Task: estimate the DFT-r2SCAN result for an H atom (of a hydroxyl; nearest O at 0.968 and 2.73 Å; its O has Ga at 1.93 Å (which has 4 O), Zn at 2.00 Å (4 O), Ga at 2.29 Å (5 O)) at interstitial H (charge +1; as a hydroxyl; nearest metals Ga at 2.5 Å, Zn at 2.5 Å, Ga at 2.7 Å, Ga at 3.4 Å and In at 3.4 Å) in amorphous InGaZnO₄ quenched at 270 K/ps (remark: such values missed their lab check, which had only other elements; a learned potential made the glass).
Answer: quadrupole coupling C_Q of ²H 0.296 MHz and field-gradient asymmetry η 0.03